Simulation summary

r2SCAN+rVV10 run on TiO2:Al (rutile, 2 Al_Ti + 1 V_O in 8 f.u.), one quasi-random cell, stress-free (remark: not checked against measurements) finished: energy relative to 0.75 rutile TiO2 + 0.125 corundum Al2O3 = 242.9 meV per formula unit